[binary-encounter-Bethe (BEB) theory on G0W0 levels//ωB97X-D3(BJ)] gaseous WF5(OEt), name: ethoxopentafluorotungsten (remark: not checked against measurements): total electron impact ionisation cross-section at 200 eV = 14.8 Å², total electron impact ionisation cross-section at 500 eV = 9.54 Å², total electron impact ionisation cross-section at 1000 eV = 6.01 Å²